Calculated properties

[DFT-PBEsol] Ti2NbN3 (titanium niobium nitride) (I4/mmm, tetragonal): unit-cell parameter a = 3.024 Å, c = 12.78 Å, density = 6.556 g/cm³, ⟨dNN⟩ = 2.093 Å, smallest interatomic separation = 2.071 Å
[DFT-PBEsol] GaAlAs2 (P3m1): unit-cell parameter a = 4.011 Å, c = 6.601 Å, density = 4.452 g/cm³, ⟨dNN⟩ = 2.460 Å, smallest interatomic separation = 2.455 Å
[PBE+D3(BJ)] InGa3Te4 (indium gallium telluride) (P3m1, trigonal), Zn substitutional on In (ZnIn), 1 of 4 replaced: unit-cell parameter a = 4.127 Å, c = 16.57 Å, average bond length at the dopant site (4 nearest neighbors) = 2.584 Å, per-atom volume change ΔV/V0 = -1.825 %
[DFT-PBE] MgZn2O3 (magnesium zinc oxide) (P3m1, trigonal): unit-cell parameter a = 3.294 Å, c = 15.74 Å
[DFT-PBEsol] TiSiC2 (P3m1, trigonal): unit-cell parameter a = 3.178 Å, c = 21.16 Å
[DFT-r2SCAN] Hf3ZrN4 (Pm-3m): unit-cell parameter a = 4.531 Å
[r2SCAN+D3(BJ)] BiSbSeTe2 (Pm, monoclinic), As substitutional on Te (AsTe) (site 4 of 4), 12.5% As doping: unit-cell parameter a = 7.299 Å, lattice parameter b = 4.211 Å, c = 10.31 Å, average bond length at the dopant site (6 nearest neighbors) = 2.989 Å, per-atom volume change ΔV/V0 = -4.172 %
[DFT-PBE] molybdenum diboride (MoB2) (P63/mmc, hexagonal), N substitutional on B (NB) (site 2 of 3), 1 of 32 replaced: unit-cell parameter a = 3.002 Å, c = 14.13 Å, average bond length at the dopant site (3 nearest neighbors) = 1.649 Å, per-atom volume change ΔV/V0 = -0.074 %